We ran rev-vdW-DF2 on monoclinic ordered Sr₀.₅Ca₀.₅I₂ (No. 10) (+2% (100) biaxial strain, out-of-plane dimension fixed) and found that its strain-induced change in total energy is 3.688 meV/atom and its average in-plane normal stress (+ tensile, − compressive) is 0.656 GPa.
We ran DFT-r2SCAN on orthorhombic CaSiPAs (No. 24) and found that its directionally averaged hole effective mass (harmonic mean) is 0.367 m0.
We ran DFT-r2SCAN on tetragonal Sr₃In₂O₆ (No. 139) (in the Sr₃Ga₂O₆ lattice) and found that its calculated lowest direct band-gap energy E_dir is 3.211 eV.
We ran DFT-PBEsol on YRh3Ga2 (P6/mmm) (remark: doubtful) and found that its D(E) averaged from about 0.2 eV below to about 0.2 eV above EF is 0.596 states/eV per atom.
We ran DFT-r2SCAN on tetragonal Mg₅ZnO₆ (No. 123) ((001)-plane biaxial strain: +3%) and found that its strain-induced change in total energy is 15.27 meV/atom and its average in-plane normal stress (+ tensile, − compressive) is 8.376 GPa.
When CuHg2AlS4 (I-4) is calculated with mBEEF (remark: doubtful: it includes the strain energy of another functional's geometry), the enthalpy of formation is -0.54 eV atom⁻¹.
We ran DFT-HSE06 on Ti2Ru3Sn (P-3m1) and found that its calculated lowest direct band-gap energy E_dir is 1.346 eV and its directionally averaged hole effective mass (harmonic mean) is 0.321 m0.
When tetragonal ordered GaP₀.₂₅As₀.₅Sb₀.₂₅ (No. 115) is calculated with PET-OMAD-S (machine-learned potential), the elastic modulus C44 is 45.91 GPa, the Poisson's ratio from the Hill-averaged bulk and shear moduli is 0.261, the empirical Vickers hardness estimate is 5.356 GPa, the longitudinal sound speed in the polycrystalline material is 4.607 km/s, the shear sound speed (polycrystalline) is 2.620 km/s and the Debye temperature (elastic) is 303.3 K.
We ran PET-OMat-S+D3(BJ) (machine-learned potential) on orthorhombic barium antimonate (No. 55) and found that its modulus of rigidity (Hill average) is 72.47 GPa, its Young's modulus E in the Hill approximation is 182.3 GPa, its Poisson's ratio from the Hill-averaged bulk and shear moduli is 0.258, its longitudinal sound speed in the polycrystalline material is 5.929 km/s, its shear sound speed (polycrystalline) is 3.386 km/s and its Debye temperature (elastic) is 465.7 K.
When NaAg2ScCl6 (R3) is calculated with r2SCAN+SOC (remark: doubtful), the me* is 3.01 m0.
When tetragonal Nb₃Rh (No. 123) is calculated with PET-OMAD-S (machine-learned potential), the structural energy difference relative to the Pm-3n form is 66.40 meV/atom.
When LaAgSi (I41md) is calculated with DFT-r2SCAN (remark: without LO-TO splitting), the highest optical phonon frequency at Γ is 288 cm^-1.